| Compound | System | Method | Remark | Result |
|---|---|---|---|---|
| the reaction CuCl* → Cu* + Cl* on Al-terminated θ-CuAl2(001) precovered with 2.7 Al per nm² | 1.46 nm² cell | harmonic transition-state theory on optB88-vdW//rev-vdW-DF2 | the same calculation in rev-vdW-DF2 missed its lab check on clean surfaces' barriers; the saddle has no imaginary mode on a rigid slab | log10 of the reverse rate constant in s⁻¹ at 300 °C, per site at unit coverages 8.9; log10 of the reactive uptake coefficient per gas-surface collision at T = 300 °C 0.0 |
| elementary step Mo(CH2CHCHCH2)* + * → Mo(CH2CHCCH2)* + H* on Mo(110) | - | harmonic transition-state theory on r2SCAN+rVV10//rev-vdW-DF2 | the same calculation in rev-vdW-DF2 missed its lab check on barriers; a bond is so stretched that an adsorbate may be little more than its pieces | log10 of the reverse rate constant in s⁻¹ at 300 °C, per site at unit coverages 3.1 |
| the reaction Ru(CH3C(O)CHC(CH2)O)(acac)(CO)2* → Ru(acac)(CO)2* + CH3C(O)CHC(CH2)O* on Ru(0001) precovered with 15.7 Si per nm² | 1.59 nm² cell, acac: acetylacetonate | harmonic transition-state theory on RPBE//rev-vdW-DF2 | the search may have missed a lower arrangement of the layer; the barrier may be far too high, as the top wasn't joined to the reactant; no saddle, as the path falls straight to the products; further bonds break past the saddle | log10 of the reverse rate constant in s⁻¹ at 300 °C, per site at unit coverages -17.2 |
| the reaction MoF6* + SiI3* → MoF5* + SiFI3* on Si-terminated tetragonal MoSi2(112) | - | harmonic transition-state theory on optB88-vdW//rev-vdW-DF2 | the same calculation in rev-vdW-DF2 missed its lab check on barriers; an adsorbate has partly split; only an estimate, as no saddle converged; further bonds break past the saddle | log10 of the reverse rate constant in s⁻¹ at 300 °C, per site at unit coverages -5.9 |
| loss of one H atom from adsorbed CoH(PF3)2 to the Co/Si-terminated CoSi(100) surface, leaving Co(PF3)2* and H* | - | harmonic transition-state theory on RPBE//rev-vdW-DF2 | a bond is so stretched that an adsorbate may be little more than its pieces | log10 of the reverse rate constant in s⁻¹ at 300 °C, per site at unit coverages 10.1 |
| the reaction MoO2(NH3)Cl* → MoO2(HCl)(NH2)* on Mo/N-terminated β-Mo2N(001) | - | harmonic transition-state theory on rev-vdW-DF2 | this method missed its lab check on barriers; a bond is so stretched that an adsorbate may be little more than its pieces; only an estimate, as no saddle converged | decadic logarithm of the backward rate coefficient in s⁻¹ at 300 °C 11.9 |
| Ti(CH3)Cl2* → TiCl2* + CH3* on TiSi2(021) (C49, Si-term., a < c < b) | - | harmonic transition-state theory on optB88-vdW//rev-vdW-DF2 | the same calculation in rev-vdW-DF2 missed its lab check on barriers | log10 of the reverse rate constant in s⁻¹ at 300 °C, per site at unit coverages 5.2 |
| the reaction Al(CH3)3* + RuF5* → Al(CH3)3F* + RuF4* on Al-terminated RuAl(100) | - | harmonic transition-state theory on r2SCAN+rVV10//rev-vdW-DF2 | the same calculation in rev-vdW-DF2 missed its lab check on barriers; DFT didn't follow the whole path | log10 of the reverse rate constant in s⁻¹ at 300 °C, per site at unit coverages -6.5 |